Relaxed structures from a DFT study of an O vacancy near the interface of HfO2 on GaN(0001)

They can include metastable forms and reference structures, such as a clean host or a free molecule. Learned potentials proposed many of the starting structures, and made any amorphous part.

A periodic cell (Ga75H4Hf36N75O72, charge -1, net moment 1 μB), relaxed in r2SCAN:
262
Lattice="11.4785 0 0 -0.4415 11.47 0 0.3635 -0.1144 23.3649" pbc="T T T"
N 6.719 0.434 0.072
N 8.944 2.612 0.059
N 5.773 3.389 0.062
N 2.561 3.984 0.106
N 10.973 4.732 0.13
N 4.891 6.391 0.078
N 1.847 7.037 0.129
N 10.256 7.878 0.08
N 0.996 10.265 0.091
N 0.573 1.603 0.154
N 8.009 5.647 0.246
N 7.003 8.658 0.171
N 4.165 9.372 0.181
N 9.329 10.938 0.309
N 3.667 0.993 0.355
Ga 4.367 4.58 0.714
Ga 0.561 8.437 0.691
Ga 8.821 9.085 0.709
Ga 8.483 0.857 0.778
Ga 10.728 2.922 0.805
Ga 7.542 3.799 0.771
Ga 1.258 5.276 0.791
Ga 9.834 6.117 0.816
Ga 5.838 10.09 0.831
Ga 2.799 10.609 0.757
Ga 5.392 1.64 0.865
Ga 2.244 2.211 0.893
Ga 6.623 6.875 0.911
Ga 3.573 7.626 0.865
Ga -0.336 11.4 0.971
N 8.468 0.771 2.741
N 7.573 3.823 2.74
N 4.442 4.583 2.709
N 0.513 8.401 2.692
N 8.882 9.143 2.708
N 2.728 10.675 2.748
N 5.378 1.549 2.795
N 2.266 2.264 2.825
N 10.676 3.009 2.775
N 1.354 5.326 2.752
N 9.775 6.109 2.767
N 6.663 6.866 2.821
N 3.581 7.631 2.798
N 5.825 9.984 2.784
N -0.375 11.424 2.867
Ga 6.711 0.28 3.424
Ga 3.608 0.985 3.405
Ga 8.9 2.543 3.405
Ga 5.795 3.344 3.392
Ga 2.694 4.068 3.399
Ga 11.082 4.809 3.407
Ga 8.016 5.598 3.418
Ga 4.889 6.344 3.418
Ga 1.799 7.114 3.389
Ga 10.225 7.902 3.375
Ga 7.13 8.672 3.402
Ga 4.056 9.426 3.4
Ga 0.98 10.146 3.419
Ga 9.308 10.918 3.405
Ga 0.501 1.755 3.46
N 5.804 3.313 5.347
N 10.215 7.889 5.348
N 6.702 0.241 5.367
N 3.601 0.992 5.356
N 0.496 1.763 5.4
N 8.898 2.53 5.369
N 2.704 4.067 5.359
N 11.089 4.82 5.371
N 8.01 5.597 5.372
N 4.91 6.357 5.367
N 1.813 7.115 5.356
N 7.13 8.651 5.361
N 4.046 9.408 5.358
N 0.952 10.162 5.375
N 9.324 10.929 5.361
Ga 8.462 0.741 6.015
Ga 5.371 1.514 5.971
Ga 2.275 2.271 5.984
Ga 10.657 3.044 6.034
Ga 7.573 3.809 5.995
Ga 4.473 4.576 5.99
Ga 1.374 5.335 6.008
Ga 9.777 6.109 6.01
Ga 6.677 6.874 6.008
Ga 3.58 7.63 5.998
Ga 0.492 8.383 6.017
Ga 8.89 9.151 6.022
Ga 5.808 9.922 6.001
Ga 2.72 10.676 5.998
Ga 11.092 11.438 6
N 5.381 1.493 7.914
N 2.276 2.268 7.933
N 4.484 4.571 7.937
N 2.713 10.675 7.948
N 11.532 -0.018 7.957
N 8.463 0.722 7.972
N 10.667 3.045 8.011
N 7.581 3.799 7.951
N 1.375 5.332 7.979
N 9.771 6.102 7.978
N 6.672 6.875 7.973
N 3.575 7.626 7.965
N 0.48 8.381 7.98
N 8.887 9.155 7.985
N 5.799 9.911 7.955
Ga 3.615 0.998 8.542
Ga 5.802 3.274 8.537
Ga 6.687 0.215 8.592
Ga 0.528 1.749 8.603
Ga 8.888 2.503 8.589
Ga 2.723 4.048 8.552
Ga 11.089 4.845 8.646
Ga 7.999 5.595 8.59
Ga 4.901 6.354 8.6
Ga 1.814 7.119 8.614
Ga 7.122 8.661 8.643
Ga 4.04 9.407 8.601
Ga 0.936 10.179 8.57
Ga 9.349 10.926 8.646
Ga 10.189 7.88 8.654
N 6.694 0.196 10.544
N 3.64 1 10.47
N 5.808 3.249 10.467
N 2.761 4.031 10.494
N 7.974 5.583 10.546
N 0.929 10.188 10.51
N 0.561 1.755 10.586
N 8.887 2.474 10.567
N 4.875 6.351 10.573
N 1.793 7.111 10.606
N 10.175 7.875 10.621
N 7.109 8.675 10.603
N 4.026 9.412 10.562
N 9.371 10.927 10.618
N 11.097 4.852 10.668
Ga 2.367 2.261 11.134
Ga 10.667 3.023 11.083
Ga 7.544 3.778 11.057
Ga 4.522 4.524 11.132
Ga 0.459 8.439 11.133
Ga 2.7 10.711 11.09
Ga 8.435 0.662 11.179
Ga 5.391 1.488 11.169
Ga 1.462 5.271 11.15
Ga 6.662 6.889 11.154
Ga 3.561 7.651 11.198
Ga 11.573 -0.031 11.264
Ga 9.695 6.114 11.317
Ga 5.764 9.936 11.284
Ga 8.87 9.155 11.361
O 10.586 2.791 12.941
O 7.504 3.657 12.929
H 8.843 9.248 12.914
O 2.499 11.011 12.879
O 5.364 1.274 12.976
O 2.513 2.364 13.033
O 4.813 4.216 12.962
O 2.083 5.248 12.961
O 6.4 6.888 13.001
O 0.617 8.626 13.011
O 0.326 0.065 13.143
O 8.297 0.592 13.115
O 9.211 6.227 13.092
O 3.379 7.861 13.092
O 5.633 9.921 13.151
Hf 8.804 2.454 13.91
Hf 1.525 7.029 13.885
Hf 0.694 1.918 13.983
Hf 6.453 5.091 14.097
Hf 3.915 0.816 14.172
Hf 5.124 8.023 14.194
Hf 3.359 4.335 14.358
Hf 1.225 10.181 14.351
O 4.71 6.025 14.635
Hf 6.875 11.064 14.645
O 11.427 5.963 14.677
Hf 9.423 6.173 15.024
O 6.806 8.982 14.993
O 8.933 4.094 15.064
O 1.869 0.803 15.177
O 1.485 3.4 15.187
O 3.078 10.441 15.185
O 10.451 1.822 15.368
O 2.412 5.903 15.424
O 7.747 1.696 15.539
O 3.975 2.512 15.475
O 1.448 8.264 15.478
O 5.563 0.376 15.56
O 7.429 6.312 15.599
O 6.02 4.079 15.784
O 11.326 10.15 15.818
O 8.536 10.699 15.889
O 4.285 8.366 16.13
Hf 0.688 4.923 16.321
O 9.682 7.923 16.251
Hf 10.699 0.166 16.676
Hf 6.001 2.209 16.716
Hf 7.809 8.812 16.674
Hf 9.352 3.119 16.911
O 9.988 5.241 16.862
Hf 4.191 10.373 16.867
Hf 2.502 2.185 17.045
Hf 2.967 7.108 17.007
O 6.238 10.163 17.147
Hf -0.009 8.571 17.193
O 2.426 4.323 17.347
O 4.631 5.836 17.316
Hf 6.656 5.452 17.432
O 0.739 6.578 17.486
O 0.841 1.154 17.58
O 7.522 3.437 17.603
O 11.386 3.539 17.561
O 3.539 0.487 17.729
O 6.847 7.497 17.917
O 2.052 8.901 17.863
O 9.779 1.418 18.043
O 4.403 2.796 18.124
O 10.575 10.185 18.194
O 6.107 0.894 18.37
O 8.141 9.522 18.734
Hf 3.806 4.701 18.805
O 8.396 5.815 18.796
Hf 10.357 5.647 18.85
O 4.442 9.794 18.862
O 3.045 6.699 19.077
O 10.542 7.667 19.108
Hf 11.511 2.256 19.192
Hf 6.366 10.529 19.187
O 2.079 2.772 19.334
O 5.848 4.825 19.258
Hf 4.319 1.108 19.642
O 10.062 3.737 19.606
Hf 7.862 7.597 19.746
Hf 2.836 8.919 19.713
Hf 9.636 10.465 19.963
O 11.388 0.56 20.323
O 2.363 10.732 20.343
O 8.349 0.145 20.436
O 5.534 2.476 20.712
O 5.713 0.012 20.763
O 1.345 5.156 20.819
O 1.387 7.915 20.883
O 3.887 4.679 20.953
O 10.032 5.911 21.048
O 9.029 8.718 21.002
O 4.053 7.938 21.076
O 7.917 3.418 21.249
Hf 6.127 4.398 21.176
O 6.846 6.481 21.165
O 11.167 9.853 21.228
O 2.937 1.495 21.313
O 11.632 2.86 21.279
Hf 10.861 7.819 21.288
Hf 2.679 6.44 21.44
Hf 7.093 1.331 21.497
Hf 2.096 3.352 21.455
Hf 1.443 -0.057 21.61
Hf 9.967 3.935 21.659
Hf 5.801 8.08 22.015
H 8.277 5.768 22.619
H 3.984 0.983 22.703
H 9.791 10.835 22.662

A periodic cell (Ga75H4Hf36N75O72, charge +2), relaxed in HSE06:
262
Lattice="11.4785 0 0 -0.4415 11.47 0 0.3635 -0.1144 23.3649" pbc="T T T"
N 6.712 0.405 0.086
N 8.949 2.586 0.069
N 5.788 3.343 0.081
N 2.579 3.957 0.108
N 10.988 4.706 0.137
N 4.925 6.375 0.118
N 1.84 7.012 0.089
N 10.246 7.859 0.093
N 0.989 10.238 0.103
N 0.567 1.561 0.184
N 6.997 8.618 0.198
N 4.15 9.32 0.235
N 8.018 5.622 0.264
N 9.325 10.914 0.335
N 3.67 0.955 0.381
Ga 4.377 4.51 0.731
Ga 0.553 8.416 0.704
Ga 8.823 9.074 0.743
Ga 8.482 0.83 0.796
Ga 10.739 2.889 0.829
Ga 7.551 3.767 0.79
Ga 1.273 5.254 0.788
Ga 9.852 6.091 0.835
Ga 2.783 10.585 0.79
Ga 5.388 1.599 0.903
Ga 2.242 2.175 0.902
Ga 3.492 7.599 0.931
Ga 5.832 10.071 0.856
Ga 6.703 6.846 1.004
Ga -0.341 11.367 1.003
N 4.449 4.564 2.708
N 1.361 5.308 2.747
N 0.516 8.377 2.698
N 8.88 9.122 2.726
N 8.467 0.751 2.753
N 5.379 1.527 2.819
N 2.268 2.246 2.83
N 10.679 2.989 2.784
N 7.578 3.805 2.752
N 9.781 6.088 2.777
N 3.575 7.601 2.827
N 5.826 9.961 2.797
N 2.726 10.652 2.767
N 6.672 6.844 2.873
N -0.374 11.4 2.89
Ga 6.714 0.261 3.442
Ga 3.605 0.967 3.421
Ga 8.905 2.522 3.418
Ga 5.802 3.322 3.405
Ga 2.695 4.047 3.405
Ga 11.091 4.787 3.414
Ga 8.033 5.568 3.45
Ga 4.888 6.317 3.443
Ga 1.787 7.088 3.417
Ga 10.227 7.882 3.39
Ga 7.134 8.663 3.436
Ga 4.057 9.409 3.418
Ga 0.98 10.123 3.438
Ga 9.309 10.903 3.422
Ga 0.505 1.735 3.472
N 6.704 0.229 5.376
N 3.601 0.98 5.364
N 0.498 1.752 5.405
N 8.901 2.518 5.375
N 5.806 3.303 5.352
N 2.707 4.056 5.359
N 11.094 4.807 5.372
N 8.016 5.582 5.388
N 4.91 6.344 5.378
N 1.811 7.102 5.367
N 10.217 7.877 5.353
N 7.132 8.641 5.377
N 4.047 9.395 5.366
N 0.953 10.147 5.385
N 9.325 10.917 5.369
Ga 8.464 0.729 6.021
Ga 5.372 1.503 5.974
Ga 2.276 2.261 5.987
Ga 10.66 3.033 6.036
Ga 7.576 3.793 6.003
Ga 4.474 4.562 5.997
Ga 1.377 5.321 6.013
Ga 9.785 6.096 6.015
Ga 6.68 6.861 6.013
Ga 3.58 7.62 6.005
Ga 0.493 8.373 6.026
Ga 8.895 9.142 6.028
Ga 5.808 9.913 6.01
Ga 2.721 10.666 6.004
Ga 11.094 11.428 6.002
N 5.382 1.489 7.911
N 2.278 2.265 7.931
N 4.486 4.566 7.937
N 2.715 10.673 7.949
N 11.535 -0.021 7.953
N 8.466 0.718 7.971
N 10.669 3.042 8.007
N 7.585 3.792 7.951
N 1.379 5.328 7.977
N 9.777 6.097 7.974
N 6.675 6.87 7.97
N 3.576 7.622 7.963
N 0.484 8.378 7.981
N 8.893 9.15 7.982
N 5.801 9.908 7.954
Ga 3.618 0.997 8.539
Ga 5.805 3.267 8.531
Ga 2.724 4.044 8.545
Ga 6.689 0.213 8.584
Ga 0.531 1.746 8.594
Ga 8.892 2.498 8.583
Ga 11.093 4.841 8.636
Ga 8.003 5.59 8.577
Ga 4.903 6.351 8.588
Ga 1.816 7.116 8.606
Ga 10.194 7.876 8.645
Ga 7.126 8.66 8.63
Ga 4.042 9.406 8.594
Ga 0.938 10.179 8.565
Ga 9.353 10.922 8.639
N 6.696 0.201 10.532
N 3.641 1.01 10.467
N 5.812 3.25 10.458
N 2.756 4.039 10.485
N 7.976 5.585 10.528
N 0.93 10.198 10.503
N 0.562 1.764 10.573
N 8.891 2.479 10.557
N 11.101 4.853 10.649
N 4.875 6.355 10.556
N 1.793 7.118 10.594
N 10.183 7.876 10.605
N 7.113 8.68 10.584
N 4.026 9.417 10.552
N 9.377 10.931 10.604
Ga 7.547 3.781 11.036
Ga 2.365 2.269 11.118
Ga 10.67 3.027 11.069
Ga 4.523 4.527 11.096
Ga 1.46 5.282 11.129
Ga 6.666 6.895 11.118
Ga 0.461 8.449 11.114
Ga 2.701 10.718 11.075
Ga 8.441 0.663 11.159
Ga 5.395 1.489 11.161
Ga 3.561 7.656 11.177
Ga 11.574 -0.018 11.25
Ga 9.699 6.116 11.286
Ga 8.876 9.157 11.338
Ga 5.769 9.94 11.255
O 10.591 2.795 12.928
O 7.511 3.685 12.913
O 4.798 4.227 12.929
H 8.854 9.24 12.895
O 2.483 11.034 12.862
O 5.369 1.266 12.971
O 2.492 2.408 13.026
O 2.048 5.282 12.955
O 6.412 6.906 12.969
O 0.625 8.64 12.997
O 0.323 0.102 13.137
O 8.308 0.604 13.087
O 9.259 6.219 13.067
O 3.389 7.877 13.072
O 5.635 9.932 13.13
Hf 8.8 2.471 13.881
Hf 1.55 7.073 13.886
Hf 0.695 1.957 13.979
Hf 6.433 5.117 14.037
Hf 3.897 0.829 14.15
Hf 5.148 8.046 14.151
Hf 3.346 4.368 14.31
Hf 1.192 10.225 14.313
O 4.696 6.042 14.586
Hf 6.825 11.107 14.594
O 11.449 6.023 14.694
Hf 9.432 6.183 14.989
O 6.831 9.009 14.976
O 8.988 4.099 15.054
O 1.871 0.841 15.164
O 1.471 3.429 15.231
O 3.035 10.455 15.167
O 7.675 1.688 15.435
O 10.438 1.867 15.391
O 3.977 2.547 15.443
O 2.424 5.938 15.436
O 5.501 0.38 15.539
O 7.439 6.286 15.544
O 1.408 8.3 15.492
O 6.005 4.119 15.741
O 11.324 10.205 15.822
O 8.523 10.767 15.915
O 4.314 8.377 16.078
O 9.672 7.975 16.235
Hf 0.719 4.994 16.326
Hf 5.989 2.253 16.594
Hf 10.692 0.215 16.678
Hf 7.807 8.931 16.66
O 10.047 5.283 16.84
Hf 4.11 10.345 16.849
Hf 9.406 3.196 16.901
Hf 2.532 2.231 17.016
Hf 3.003 7.156 17.001
Hf -0.054 8.595 17.112
O 6.196 10.239 17.083
O 4.665 5.883 17.312
O 2.425 4.356 17.387
Hf 6.693 5.441 17.357
O 7.554 3.468 17.5
O 0.755 6.656 17.536
O 0.843 1.242 17.558
O 3.571 0.515 17.745
O 11.414 3.708 17.729
O 2.245 8.999 17.81
O 6.979 7.47 17.899
O 9.82 1.482 18.054
O 4.42 2.85 18.074
O 10.507 10.169 18.189
O 6.185 1.074 18.311
Hf 3.846 4.747 18.777
O 8.497 5.683 18.777
O 8.013 9.552 18.815
Hf 10.497 5.532 18.887
O 4.578 9.814 18.911
Hf 6.363 10.848 19.045
O 3.086 6.756 19.082
O 10.327 7.592 19.134
Hf 11.54 2.244 19.214
O 5.899 4.835 19.218
O 2.238 2.646 19.351
Hf 4.217 1.252 19.631
Hf 8.116 7.459 19.584
O 10.075 3.679 19.697
Hf 2.921 8.987 19.705
Hf 9.591 10.486 19.98
O 11.375 0.557 20.332
O 2.332 10.748 20.341
O 8.33 0.215 20.451
O 5.711 0.109 20.694
O 5.507 2.55 20.719
O 1.373 5.117 20.67
O 1.345 7.942 20.795
O 3.916 4.751 20.942
O 6.836 6.692 21.011
O 8.97 8.729 21.006
Hf 6.151 4.412 21.105
O 10.062 5.89 21.072
O 4.1 7.954 21.096
O 0.244 2.856 21.298
O 7.912 3.441 21.28
Hf 2.621 6.479 21.325
Hf 10.82 7.853 21.316
O 11.109 9.87 21.259
O 2.951 1.479 21.384
Hf 2.169 3.36 21.445
Hf 7.066 1.384 21.546
Hf 1.426 -0.054 21.639
Hf 10.011 3.906 21.711
Hf 5.721 7.862 22.27
H 8.309 5.758 22.642
H 3.985 0.943 22.73
H 9.803 10.797 22.693

A periodic cell (Ga75H4Hf36N75O72, charge +1, net moment 1 μB), relaxed in HSE06:
262
Lattice="11.4785 0 0 -0.4415 11.47 0 0.3635 -0.1144 23.3649" pbc="T T T"
N 6.717 0.425 0.087
N 8.954 2.605 0.086
N 5.781 3.377 0.081
N 2.575 3.974 0.116
N 10.984 4.72 0.147
N 4.914 6.404 0.094
N 1.847 7.027 0.116
N 10.25 7.87 0.098
N 0.993 10.253 0.104
N 0.573 1.587 0.188
N 7.002 8.643 0.195
N 4.164 9.347 0.209
N 8.013 5.637 0.268
N 9.331 10.93 0.332
N 3.671 0.977 0.377
Ga 4.376 4.561 0.721
Ga 0.559 8.427 0.701
Ga 8.824 9.084 0.732
Ga 8.486 0.848 0.793
Ga 10.739 2.91 0.832
Ga 7.548 3.787 0.787
Ga 1.269 5.267 0.795
Ga 9.842 6.104 0.832
Ga 5.837 10.084 0.846
Ga 2.794 10.598 0.774
Ga 5.391 1.628 0.886
Ga 2.248 2.196 0.907
Ga 3.542 7.614 0.896
Ga 6.66 6.865 0.962
Ga -0.335 11.387 0.995
N 4.447 4.581 2.711
N 0.516 8.392 2.701
N 8.883 9.136 2.725
N 8.469 0.764 2.754
N 5.38 1.543 2.811
N 2.269 2.259 2.837
N 10.679 3.003 2.793
N 7.576 3.817 2.754
N 1.359 5.32 2.756
N 9.779 6.101 2.78
N 3.58 7.62 2.813
N 5.827 9.976 2.794
N 2.729 10.665 2.761
N 6.668 6.859 2.851
N -0.373 11.414 2.887
Ga 6.713 0.274 3.434
Ga 3.609 0.978 3.414
Ga 8.903 2.536 3.416
Ga 5.798 3.338 3.399
Ga 2.697 4.062 3.403
Ga 11.088 4.802 3.415
Ga 8.024 5.587 3.436
Ga 4.889 6.336 3.433
Ga 1.796 7.104 3.402
Ga 10.227 7.895 3.384
Ga 7.132 8.671 3.42
Ga 4.058 9.42 3.408
Ga 0.982 10.137 3.43
Ga 9.31 10.914 3.417
Ga 0.505 1.748 3.471
N 6.702 0.238 5.373
N 3.601 0.988 5.362
N 0.497 1.76 5.407
N 8.899 2.527 5.376
N 5.804 3.311 5.351
N 2.706 4.065 5.361
N 11.092 4.817 5.376
N 8.012 5.593 5.382
N 4.91 6.354 5.375
N 1.813 7.111 5.363
N 10.216 7.885 5.353
N 7.131 8.649 5.371
N 4.046 9.404 5.363
N 0.953 10.156 5.382
N 9.324 10.925 5.368
Ga 8.462 0.737 6.017
Ga 5.371 1.511 5.972
Ga 2.276 2.269 5.985
Ga 10.659 3.041 6.035
Ga 7.574 3.804 5.999
Ga 4.474 4.572 5.994
Ga 1.376 5.331 6.009
Ga 9.781 6.105 6.012
Ga 6.678 6.87 6.01
Ga 3.58 7.628 6.001
Ga 0.493 8.38 6.019
Ga 8.892 9.149 6.024
Ga 5.807 9.92 6.004
Ga 2.721 10.673 6
Ga 11.094 11.435 6
N 5.38 1.493 7.912
N 2.276 2.268 7.93
N 4.484 4.57 7.936
N 2.714 10.675 7.947
N 11.533 -0.019 7.952
N 8.463 0.722 7.97
N 10.666 3.045 8.009
N 7.581 3.797 7.95
N 1.376 5.332 7.977
N 9.773 6.101 7.975
N 6.672 6.873 7.97
N 3.575 7.625 7.963
N 0.483 8.381 7.978
N 8.889 9.154 7.981
N 5.799 9.91 7.952
Ga 3.615 1 8.538
Ga 5.802 3.272 8.533
Ga 2.723 4.047 8.546
Ga 6.686 0.215 8.585
Ga 0.528 1.749 8.594
Ga 8.888 2.502 8.583
Ga 11.09 4.845 8.637
Ga 7.999 5.594 8.582
Ga 4.901 6.354 8.593
Ga 1.815 7.119 8.606
Ga 10.191 7.88 8.644
Ga 7.122 8.661 8.633
Ga 4.04 9.408 8.596
Ga 0.937 10.181 8.564
Ga 9.35 10.926 8.638
N 6.692 0.198 10.533
N 3.635 1.007 10.465
N 5.807 3.251 10.46
N 2.755 4.036 10.485
N 7.972 5.585 10.533
N 0.928 10.195 10.501
N 0.558 1.762 10.572
N 8.885 2.479 10.558
N 4.872 6.353 10.561
N 1.79 7.115 10.592
N 10.181 7.877 10.604
N 7.108 8.674 10.589
N 4.023 9.414 10.554
N 9.373 10.932 10.604
N 11.096 4.852 10.651
Ga 7.541 3.781 11.046
Ga 2.361 2.267 11.123
Ga 10.665 3.025 11.072
Ga 4.519 4.525 11.11
Ga 1.458 5.278 11.132
Ga 6.661 6.89 11.137
Ga 0.461 8.446 11.117
Ga 2.699 10.716 11.08
Ga 8.435 0.663 11.163
Ga 5.389 1.488 11.161
Ga 3.557 7.653 11.186
Ga 11.572 -0.022 11.25
Ga 9.695 6.117 11.293
Ga 8.872 9.156 11.338
Ga 5.765 9.936 11.266
O 10.583 2.784 12.926
O 7.5 3.674 12.919
O 4.787 4.219 12.942
H 8.849 9.243 12.895
O 2.486 11.024 12.866
O 5.356 1.266 12.966
O 2.487 2.395 13.026
O 2.041 5.268 12.954
O 6.399 6.884 12.985
O 0.625 8.625 12.997
O 0.322 0.084 13.131
O 8.298 0.597 13.091
O 9.257 6.227 13.072
O 3.383 7.86 13.078
O 5.639 9.915 13.134
Hf 8.795 2.46 13.89
Hf 1.531 7.05 13.895
Hf 0.686 1.934 13.983
Hf 6.422 5.092 14.073
Hf 3.902 0.82 14.161
Hf 5.134 8.027 14.173
Hf 3.329 4.343 14.326
Hf 1.204 10.206 14.326
O 4.69 6.025 14.611
Hf 6.854 11.08 14.614
O 11.434 5.995 14.699
Hf 9.42 6.178 15.002
O 6.808 8.993 14.99
O 8.964 4.089 15.051
O 1.867 0.815 15.158
O 1.467 3.411 15.215
O 3.053 10.446 15.17
O 10.44 1.841 15.376
O 2.407 5.914 15.439
O 5.533 0.37 15.548
O 7.707 1.685 15.478
O 3.967 2.526 15.454
O 1.417 8.281 15.488
O 7.424 6.284 15.566
O 6.008 4.086 15.771
O 11.319 10.177 15.814
O 8.523 10.729 15.897
O 4.281 8.368 16.104
O 9.67 7.947 16.234
Hf 0.695 4.958 16.333
Hf 10.692 0.187 16.68
Hf 5.999 2.222 16.663
Hf 7.812 8.871 16.67
O 9.991 5.259 16.848
Hf 9.377 3.153 16.896
Hf 4.152 10.362 16.85
Hf 2.522 2.204 17.034
Hf 2.982 7.124 17.012
Hf -0.03 8.585 17.146
O 6.212 10.187 17.121
O 4.646 5.857 17.322
O 2.418 4.333 17.377
Hf 6.674 5.439 17.4
O 7.537 3.437 17.55
O 0.712 6.607 17.533
O 0.834 1.215 17.557
O 3.549 0.494 17.732
O 11.377 3.648 17.672
O 6.918 7.476 17.919
O 2.096 8.918 17.851
O 9.802 1.452 18.044
O 4.417 2.812 18.095
O 10.549 10.173 18.188
O 6.13 0.944 18.353
Hf 3.828 4.717 18.796
O 8.43 5.734 18.803
O 8.089 9.539 18.759
Hf 10.413 5.574 18.866
O 4.482 9.782 18.868
O 3.063 6.715 19.086
O 10.342 7.617 19.139
Hf 6.348 10.662 19.12
Hf 11.525 2.247 19.208
O 5.872 4.812 19.234
O 2.171 2.683 19.348
Hf 4.269 1.177 19.636
O 10.067 3.699 19.673
Hf 7.992 7.511 19.673
Hf 2.856 8.942 19.712
Hf 9.609 10.463 19.971
O 11.37 0.552 20.327
O 2.327 10.728 20.339
O 8.328 0.16 20.441
O 5.694 0.045 20.728
O 5.522 2.499 20.713
O 1.374 5.114 20.757
O 1.35 7.903 20.837
O 3.912 4.708 20.953
O 8.986 8.727 21.024
Hf 6.154 4.393 21.138
O 10.053 5.887 21.075
O 6.86 6.516 21.114
O 4.068 7.944 21.091
O 11.135 9.853 21.241
O 11.687 2.845 21.296
O 7.918 3.398 21.278
Hf 10.823 7.829 21.31
O 2.946 1.466 21.363
Hf 2.65 6.449 21.387
Hf 7.072 1.337 21.514
Hf 2.144 3.342 21.455
Hf 1.427 -0.062 21.623
Hf 9.997 3.909 21.697
Hf 5.772 7.97 22.134
H 8.289 5.761 22.643
H 3.977 0.966 22.727
H 9.8 10.817 22.689
